Sn3SiS4Se4 (space group P-3m1) | vdW-DF | average volume per atom: 26.4 Å3/atom